Within r2SCAN, an O vacancy with added 2 F near the interface of monoclinic HfO2(001) on amorphous SiO2 (0.2 Å into the monoclinic HfO2 from interface 1) (remark: one site in one model; the defect moves or rebonds away from this site; includes a wider rearrangement of the stack; not checked against measurements) is found to have a binding energy (positive if bound) relative to 2 free F atoms (Fermi level at the VBM of monoclinic HfO2) of 4.76 eV and a binding energy (positive if bound) relative to 2 free F atoms (Fermi level at mid-gap of monoclinic HfO2) of 9.35 eV.
Within r2SCAN, near-interfacial V_O defect containing 2 added F atoms, a-SiO2 on a-InGaZnO4 (a-InGaZnO4 side of interface 2, d = 0.7 Å) (remark: one site in one model; a lower structure may be missing; not checked against measurements) is found to have an E_b relative to 2 free F atoms (positive if bound), E_F at the VBM of a-InGaZnO4 of 6.24 eV, an energy released on binding 2 free F atoms, for E_F at mid-gap of amorphous InGaZnO4 of 7.75 eV and an energy required to remove 2 F as free atoms, with E_F at the CBM of amorphous InGaZnO4 of 9.26 eV.
Within HISS, a regular C-C bond with added 2 F near the interface of SiO2 on the polar faces of 4H-SiC (model 4) (1.1 Å into the 4H-SiC from interface 1, the Si face, (0001), of 4H-SiC against SiO2) (remark: one site in one model; the passivant doesn't stay bonded at the defect; the defect moves or rebonds away from this site; not checked against measurements) is found to have an E_b relative to 2 free F atoms (positive if bound), at fixed charge q = -1 of 7.01 eV.
Within HISS, near-interfacial V_O defect containing 2 added F atoms, a-HfO2 on a-In2O3 (a-In2O3 side of interface 1, d = 1.3 Å) (remark: one site in one model; not checked against measurements) is found to have an E_b relative to 2 free F atoms (positive if bound), at fixed charge q = 0 of 10.50 eV.